r²SCAN ΔSCF predicts that a Hf atom (bonded to 5 O at 2.01 to 2.43 Å and 2 N at 2.12 to 2.50 Å; bonded to the added N; 2.6 Å into the amorphous HfO2 from the electrode's outer plane) at interstitial N (2.2 Å into the amorphous HfO2 from the electrode's outer plane) in a stack of amorphous HfO2 between TiN(001) electrodes (remark: atoms' shifts narrowly missed their lab check; one small model of the interface; the stack has a lower, rebuilt form; includes a wider rearrangement of the stack; the oxide's binding energies are probably too high) has a Hf 4f XPS binding energy difference (solid vs. Fermi level minus gas-phase HfF₄ vs. vacuum level) of -8.75 eV. DFT-HSE06 gives an As dangling bond (back-bonded to two Ga and one In) near the Al₂O₃/In₀.₅Ga₀.₅As(110) interface (1.0 Å into the In0.5Ga0.5As from interface 1, the upper (110) face of In0.5Ga0.5As against Al2O3, total charge 0, reaction: among the atoms of As• + HF, a step that breaks As-H and forms As-H) (remark: one path at one site in one model; a more direct path may be much lower; not checked against measurements) a backward barrier of 2.23 eV. PBEsol at r²SCAN's lattice predicts that N_O-Na_Zn in wurtzite OZn (charge +4, C1 symmetry, local vibrational mode: the 2nd highest of 5 found about its light atoms, mainly a stretch of O-N) (remark: its lab check passed, but had no case like this; further local modes may be missing) has an ω_harm of 1266 cm-1. r²SCAN+rVV10 on rescaled r²SCAN geometries predicts that interstitial P in Mo3Si (space group Pm-3n) (under 1 bar each of PH3 and H2, if no compound forms) (remark: not checked against measurements) has a log10 of the phosphorus solubility (atoms per host atom) at 100 °C of -70.0, a log10 of the phosphorus solubility (atoms per host atom) at 400 °C of -38.2 and a log10 of the phosphorus solubility (atoms per host atom) at 800 °C of -23.3. DFT-r2SCAN predicts that a Zn atom (bonded to 4 O at 1.95 to 1.99 Å) in amorphous phase of In-Ga-Zn-O with 1:1:4 cation stoichiometry (defect-free quenched configuration #6) (remark: such values missed their lab check; a learned potential made the glass) has an electric quadrupole interaction constant C_Q(⁶⁷Zn) of 13.6 MHz and a quadrupole asymmetry parameter η of 0.34. DD-PBE0 on HSE06 geometries predicts that Mn on La's site in hexagonal La2O3 (space group P-3m1) (charge +1, spin 3/2, about Cs symmetry, nucleus: Mn with 4 O at 1.76 to 1.83 Å, part of the defect and with the most spin) (remark: not checked against measurements; this charge is never the stable one) has a ⁵⁵Mn quadrupole coupling constant C_Q of 71.5 MHz. G0W0@ωB97X-D3(BJ)//ωB97X-D3(BJ) predicts that gaseous CO2 (name: carbon dioxide) has a binding energy of occupied level 1 counted down from the HOMO, degenerate levels counted once of 13.9 eV, a binding energy of occupied level 2 counted down from the HOMO, degenerate levels counted once of 18.0 eV, a binding energy of occupied level 3 counted down from the HOMO, degenerate levels counted once of 18.2 eV and a binding energy of occupied level 4 counted down from the HOMO, degenerate levels counted once of 19.4 eV. DFT-r2SCAN predicts that an O atom (bonded to 1 Ga and 2 Zn; 2.59 Å from the defect) at interstitial H (charge -1; as H on metal; nearest metals Ga at 1.7 Å, Zn at 1.7 Å, Ga at 2.6 Å, Zn at 2.9 Å and Zn at 3.3 Å) in Ga-Zn-O in the amorphous phase (Ga:Zn at. ratio 1:2) (remark: not checked against measurements; a learned potential made the glass; usually not the lowest form at this charge; without the cell's charged background, about 0.2 eV higher per unit of positive charge; with the core hole its sign may differ) has an O 1s binding energy shift in the initial-state approximation, relative to the O mean in the pristine film of -0.01 eV and an initial-state O 1s core-level binding energy shift relative to the same atom in the defect-free structure of -0.14 eV. DFT (LDA) predicts that perovskite-type CaTiO₃ containing 2 K on Ca sites and 2 Ta on Ti sites per 8 formula units (single quasi-random supercell, zero stress) (remark: not checked against measurements; the perovskite cell's tilts and polarity may come from its cation order) has a total energy minus the combined energy of 0.75 CaTiO₃ and 0.25 KTaO₃, each in the perovskite structure of 125.9 meV per formula unit. ωB97X-D3(BJ) predicts that gaseous Mo(CO)5(NMe3)⁺ (doublet, cation of: pentacarbonyl(trimethylamine)molybdenum) has a Mo Hirshfeld charge of 0.33 e, a minimum Hirshfeld charge on a single CO ligand of 0.06 e, a highest sum of the C and O Hirshfeld charges within one carbonyl ligand of 0.07 e, a total Hirshfeld charge on trimethylamine (NMe3) of 0.33 e, a spin population (Hirshfeld) of the molybdenum atom of 0.69 and a min. Hirshfeld spin pop., single carbonyl ligand of 0.05. HSE06 ΔSCF on r²SCAN+rVV10 geometries gives a surface Al atom (bonded to 3 O, and to C and Zn of the adsorbate; level with the adsorbate-free surface's top heavy atom) beside intact adsorbed ZnEt2 on bare amorphous Al2O3 (coverage 0.90 per nm²) (remark: its lab check passed, but had no case like this; one small patch, and a learned potential made the glass; its calibration, in a metal, may not carry over; at best metastable, as a reacted form is lower; a bond of the surface opens) a BE(Al 2p3/2) relative to E_vac of the surface prior to adsorption (single-line experimental calibration) of 78.72 eV. LAK on r²SCAN geometries gives a Ga atom (bonded to 4 O; 3.55 Å from the defect) at an O vacancy (charge +2; the missing O was bonded to 1 In and 2 Ga; nearest metals Ga at 2.2 Å, Ga at 2.3 Å, In at 2.5 Å, Ga at 2.8 Å and Ga at 3.6 Å) in In-Ga-O in the amorphous phase (In:Ga at. ratio 1:1) (remark: such values missed their lab check; a learned potential made the glass) a nuclear quadrupole coupling constant C_Q of ⁷¹Ga of 14.4 MHz.